Calculated properties

NbS (P-6m2, No. 187) by HSE12s → electronic density of states near the Fermi level (within about 0.4 eV) 0.532 states/eV per atom
YCo<sub>3</sub>NiSn (P2/m, No. 10) by DFT-r2SCAN → electronic density of states near the Fermi level (within about 0.4 eV) 0.726 states/eV per atom, spin polarization around the Fermi energy -32.13 %, highest Gamma-point phonon wavenumber of the calculated cell 294.2 cm⁻¹, largest local spin magnetic moment μ<sub>spin</sub> 1.900 μ_B, mixing enthalpy with respect to Cmmm YNi<sub>4</sub>Sn and Cmmm YCo<sub>4</sub>Sn 28.69 meV/atom
Mg<sub>4</sub>ZnCd<sub>3</sub>Ga<sub>4</sub> (P-43m, No. 215) by DFT (LDA) → electronic density of states near the Fermi level (within about 0.4 eV) 0.350 states/eV per atom
Ga<sub>4</sub>In<sub>2</sub>N<sub>4</sub>SbP (Cm, No. 8) by DFT-HSE06 → electronic density of states near the Fermi level (within about 0.4 eV) 0.165 states/eV per atom, highest Gamma-point phonon wavenumber of the calculated cell 685.2 cm⁻¹
TiNb<sub>2</sub>CoIr<sub>2</sub>Al<sub>6</sub> (Cmmm, No. 65) by DFT (LDA) → electronic density of states near the Fermi level (within about 0.4 eV) 0.409 states/eV per atom
Zr3PdPt2Zn3In3 (Imm2) by optB88-vdW → electronic density of states near the Fermi level (within about 0.4 eV) 0.377 states/eV per atom
CoPt<sub>4</sub> (I4/m, No. 87) by rVV10 → electronic density of states near the Fermi level (within about 0.4 eV) 1.399 states/eV per atom, spin polarization around the Fermi energy -29.51 %, largest local spin magnetic moment μ<sub>spin</sub> 2.004 μ_B
Mg<sub>2</sub>Y<sub>3</sub>In (P-3m1, No. 164) by DFT-r2SCAN → electronic density of states near the Fermi level (within about 0.4 eV) 0.771 states/eV per atom
Ti<sub>2</sub>Cr<sub>2</sub>CN (Imma, No. 74) by DFT-HSE06 → electronic density of states near the Fermi level (within about 0.4 eV) 0.333 states/eV per atom, Voigt–Reuss–Hill shear modulus 180.9 GPa, isotropic Young's modulus in the Voigt–Reuss–Hill (VRH) scheme 446.3 GPa, highest Gamma-point phonon wavenumber of the calculated cell 680.3 cm⁻¹, mixing enthalpy with respect to P4/nmm TiCrN and P4/nmm TiCrC -5.036 meV/atom, Poisson's ratio (Voigt–Reuss–Hill average) 0.234
Mg3MnFe2Pt6 (Cmmm) by DFT (LDA) (remark: not the ground state) → electronic density of states near the Fermi level (within about 0.4 eV) 0.656 states/eV per atom, spin polarization around the Fermi energy -38.98 %, largest local spin magnetic moment μ<sub>spin</sub> 3.484 μ_B
Pb<sub>5</sub>SnS<sub>5</sub>Te (P3m1, No. 156), -3% biaxial strain in the (11-20) plane by DFT-HSE06 → electronic density of states near the Fermi level (within about 0.4 eV) 0.035 states/eV per atom
MoSi<sub>2</sub>C<sub>3</sub> (P6<sub>3</sub>mc, No. 186) by r²SCAN+SOC → electronic density of states near the Fermi level (within about 0.4 eV) 0.288 states/eV per atom
Nb<sub>4</sub>Co<sub>3</sub>Ir<sub>5</sub> (P2/m, No. 10) by HSE12s → electronic density of states near the Fermi level (within about 0.4 eV) 0.570 states/eV per atom, spin polarization around the Fermi energy 0.46 %, largest local spin magnetic moment μ<sub>spin</sub> 2.557 μ_B
V4CrMo5 (Amm2) by DFT (LDA) → electronic density of states near the Fermi level (within about 0.4 eV) 0.686 states/eV per atom
In5Ge (P2/m) by DFT-PBEsol → electronic density of states near the Fermi level (within about 0.4 eV) 0.448 states/eV per atom
InNiCu2Sn8 (I4/mmm) by HSE12s → electronic density of states near the Fermi level (within about 0.4 eV) 0.409 states/eV per atom
Ti<sub>4</sub>C (Pm-3m, No. 221) by DFT-r2SCAN → electronic density of states near the Fermi level (within about 0.4 eV) 1.353 states/eV per atom, highest Gamma-point phonon wavenumber of the calculated cell 603.6 cm⁻¹
Pt<sub>6</sub>Si<sub>3</sub>Ge (C2/m, No. 12) by DFT-r2SCAN → electronic density of states near the Fermi level (within about 0.4 eV) 0.330 states/eV per atom, highest Gamma-point phonon wavenumber of the calculated cell 366.0 cm⁻¹, mixing enthalpy with respect to Cmcm Pt<sub>3</sub>Ge<sub>2</sub> and Cmcm Pt<sub>3</sub>Si<sub>2</sub> -5.753 meV/atom
ScHfGe<sub>4</sub> (Pm, No. 6) by optB88-vdW → electronic density of states near the Fermi level (within about 0.4 eV) 0.326 states/eV per atom
YScB<sub>4</sub> (Pmmm, No. 47), 1 + 1 superlattice by r²SCAN+D3(BJ)-ATM → electronic density of states near the Fermi level (within about 0.4 eV) 0.291 states/eV per atom, Drude plasma energy ħω_p averaged over directions 4.877 eV, orientationally averaged ρλ figure of merit 12.51 10⁻¹⁶ Ω m²
Ba<sub>2</sub>Ca<sub>8</sub>ZnCd (I4/mmm, No. 139) by SOGGA → electronic density of states near the Fermi level (within about 0.4 eV) 1.158 states/eV per atom, mixing enthalpy with respect to P4/mmm BaCa<sub>4</sub>Zn and P4/mmm BaCa<sub>4</sub>Cd 2.341 meV/atom
CoRhSi<sub>4</sub> (I422, No. 97) by DFT-HSE06 → electronic density of states near the Fermi level (within about 0.4 eV) 0.254 states/eV per atom, highest Gamma-point phonon wavenumber of the calculated cell 446.4 cm⁻¹, mixing enthalpy with respect to I4/mcm CoSi<sub>2</sub> and I4/mcm RhSi<sub>2</sub> 44.81 meV/atom
BaCaSn (P-1) by DFT-PBEsol → electronic density of states near the Fermi level (within about 0.4 eV) 0.821 states/eV per atom, highest Gamma-point phonon wavenumber of the calculated cell 162.7 cm⁻¹
Mn<sub>2</sub>AlIn (P4/mmm, No. 123) by DFT-PBEsol → electronic density of states near the Fermi level (within about 0.4 eV) 0.609 states/eV per atom, spin polarization around the Fermi energy -38.63 %, highest Gamma-point phonon wavenumber of the calculated cell 319.4 cm⁻¹, largest local spin magnetic moment μ<sub>spin</sub> 2.620 μ_B, mixing enthalpy with respect to P4/mmm MnAl and P4/mmm MnIn 59.02 meV/atom
Al<sub>3</sub>InTe<sub>4</sub> (Pm-3m, No. 221) by DFT-PBEsol → electronic density of states near the Fermi level (within about 0.4 eV) 0.385 states/eV per atom, highest Gamma-point phonon wavenumber of the calculated cell 156.5 cm⁻¹, mixing enthalpy with respect to Fm-3m InTe and Fm-3m AlTe 30.36 meV/atom
CdNSe<sub>2</sub>S (P-1, No. 2) by optB88-vdW → electronic density of states near the Fermi level (within about 0.4 eV) 0.197 states/eV per atom
WTlOBr<sub>4</sub> (C2/m, No. 12) by DFT-r2SCAN → electronic density of states near the Fermi level (within about 0.4 eV) 0.571 states/eV per atom
Sc<sub>3</sub>HfZr<sub>2</sub>Ni<sub>6</sub> (C2/m, No. 12) by DFT-HSE06 (remark: doubtful: the cells may differ in a second way, such as a distortion that only some of them made, so their differences needn't come from the stated change) → electronic density of states near the Fermi level (within about 0.4 eV) 0.536 states/eV per atom, highest Gamma-point phonon wavenumber of the calculated cell 244.0 cm⁻¹
CrMo<sub>2</sub>Rh<sub>6</sub>Pt<sub>3</sub> (C2/m, No. 12) by DFT-PBEsol → electronic density of states near the Fermi level (within about 0.4 eV) 1.000 states/eV per atom, spin polarization around the Fermi energy 22.60 %, Voigt–Reuss–Hill shear modulus 156.2 GPa, isotropic Young's modulus in the Voigt–Reuss–Hill (VRH) scheme 396.3 GPa, highest Gamma-point phonon wavenumber of the calculated cell 237.0 cm⁻¹, largest local spin magnetic moment μ<sub>spin</sub> 2.724 μ_B
SrCaIn2Sn8 (C2/m) by DFT-PBEsol → electronic density of states near the Fermi level (within about 0.4 eV) 0.445 states/eV per atom, highest Gamma-point phonon wavenumber of the calculated cell 154.1 cm⁻¹, mixing enthalpy with respect to Immm SrInSn<sub>4</sub> and Immm CaInSn<sub>4</sub> 3.551 meV/atom
LaYPd<sub>2</sub> (Pm, No. 6) by DFT-PBEsol → electronic density of states near the Fermi level (within about 0.4 eV) 0.680 states/eV per atom
Y<sub>6</sub>PO<sub>12</sub> (R-3, No. 148) by DFT-HSE06 → electronic density of states near the Fermi level (within about 0.4 eV) 0.335 states/eV per atom